Calculated properties

Formula & Case & Method & Remark & Stable charge state across the band gap of bixbyite In₂O₃ [e] \\
\hline
near-interface In_Al defect in a-Al₂O₃/In₂O₃(001) (bixbyite) & 0.9 Å deep in the a-Al₂O₃ layer measured from interface 1, bonded to 4 O & DFT-r2SCAN & one site in one model; shallow levels aren't counted & 0.00 \\